DFT results

MS2 run on hafnium(III) nitride (10-10) surface (P63/mmc), 8.2 Å film (remark: doubtful: it includes the strain energy of another functional's geometry) finished: E_surf = 2.37 J m⁻²
DFT (LDA) run on PbSn3O4 (Amm2) finished: E_f = -1.36 eV per atom
r²SCAN+rVV10 run on SnGeSe2 (Pmn21) finished: mean atomic volume = 25.4 Å3/atom
r²SCAN+rVV10 run on Heusler Ru2TiSn (Fm-3m) (remark: doubtful: it includes the strain energy of another functional's geometry) finished: E_f = -0.68 eV per atom
LAK run on CaNi2O4 (C2/c) finished: largest local spin magnetic moment μ_spin = 0.784 μB
EAM (force field) run on Ta3Mo (Fm-3m) finished: VRH shear modulus G = 76.62 GPa, E_Hill = 204.3 GPa, ΔH_mix from the Im-3m end members Mo and Ta = -85.63 meV atom⁻¹, ν_VRH = 0.333, polycrystalline longitudinal elastic wave velocity v_l = 4.466 km/s, transverse acoustic velocity v_T in polycrystalline form = 2.234 km/s
PET-MAD-S 1.6+D3(BJ) (machine-learned potential) run on InS (P63/mmc) finished: E_f = -0.77 eV per atom [expt.: InS (Pnnm): formation enthalpy = -33 kcal/mol (298 K)]
PET-OMat-S+D3(BJ) (machine-learned potential) run on indium monophosphide, neutral P-site vacancy (V(P)), 32-atom cell, In-rich finished: energy of formation = 1.83 eV
DFT-PBE run on D023-ZrGa3 (100) surface (I4/mmm), 10.0 Å film finished: E_surf = 1.28 J m⁻²
DFT-PBEsol run on zirconium titanate (I-4m2) finished: E_f = -3.31 eV per atom [expt.: ZrTiO4 (Pbcn): formation enthalpy = -2024.1 kJ/mol (298 K)]
PW91 run on Pb5SSe4 (110) surface (I4/mmm), 12.1 Å film (remark: doubtful: it includes the strain energy of another functional's geometry) finished: E_surf = 0.17 J m⁻²
DFT-PBEsol run on CdZnSSe (11-20) surface (R3m), 6.0 Å film finished: electron affinity χ = 3.96 eV
DFT-PBEsol run on HfWO4 (P21/c) (remark: doubtful: it includes the strain energy of another functional's geometry) finished: E_f = -2.63 eV per atom
vdW-DF-C09 run on trilithium hexafluoroferrate (P-31m), neutral Li-site vacancy (V(Li)) (site 1 of 2), 30-atom cell, from the pure elements finished: energy of formation = 5.38 eV
DFT-PBEsol run on InBAlAs3 (100) surface (Imm2), 9.6 Å film finished: mean nearest-neighbor separation = 2.307 Å, slab thickness between the outermost nuclei = 8.648 Å, smallest interatomic separation = 2.034 Å
DFT-PBE run on Co2ZrSi2 (I4/mmm), neutral Co-site vacancy (V(Co)), 25-atom cell, from the pure elements (remark: doubtful: it includes the strain energy of another functional's geometry) finished: energy of formation = 1.36 eV